First-principles data

r2SCAN+U+rVV10 gives Co2O3 (dicobalt trioxide) (space group #12) a net moment of 0.00 μB per atom.

r2SCAN gives Ge1 Rh2 Sc2 (space group #139) a net moment of 0.00 μB per atom.